Calculated properties

[r2SCAN meta-GGA] hexagonal BeLu₂P₂S (space group P6̄m2, no. 187): CBM effective mass = 0.57 m_e
[r2SCAN meta-GGA] In4AlN5 (space group R3m): CBM effective mass = 0.05 m_e
[DFT-LDA] orthorhombic SnGeO₂ (space group Cmc2₁, no. 36): CBM effective mass = 0.33 m_e
[r2SCAN meta-GGA] defect chalcopyrite ZnGa₂S₄ (space group I4̄, no. 82), under biaxial strain of +2% in the (001) plane, other dimensions fixed: CBM effective mass = 0.24 m_e
[DFT (PBEsol)] monoclinic Cd₂SO₄ (space group P2/c, no. 13): CBM effective mass = 0.36 m_e
[PBEsol+D3(BJ)] monoclinic Al₄S₃Se₃ (space group P2/m, no. 10), +1.5% axial strain along [100] at fixed cross-section: CBM effective mass = 0.29 m_e
[WC] rock-salt CsF (space group Fm3̄m, no. 225), under 1 GPa pressure: CBM effective mass = 0.40 m_e
[DFT (PBE)] Cd2AlNbS6 (space group R3), -0.75% biaxial strain in the (11-20) plane: CBM effective mass = 0.33 m_e
[GLLB-SC] zinc-blende HfC (space group F4̄3m, no. 216), ε_[001] = +3%, uniaxial (remark: doubtful): CBM effective mass = 0.89 m_e
[BLYP] hexagonal Sc₂BN₃ (space group P6₃mc, no. 186): CBM effective mass = 0.34 m_e
[DFT (PBEsol)] rhombohedral MgCd₃Zn₃Se₇ (space group R3m, no. 160), +4.5% equibiaxial strain in (0001): CBM effective mass = 0.09 m_e
[PBEsol+D3(BJ)] trigonal Ga₆Al₂TeSe₇ (space group P3m1, no. 156) (remark: doubtful): CBM effective mass = 0.42 m_e